Calculated properties

Crystal & Functional & Minimum direct energy gap less the fundamental gap with the dielectric-dependent hybrid DD-r²SCANH [eV] \\
\hline
cadmium thiogallate (CdGa$_{2}$S$_{4}$) & DD-r²SCANH with spin-orbit coupling & 0.00 \\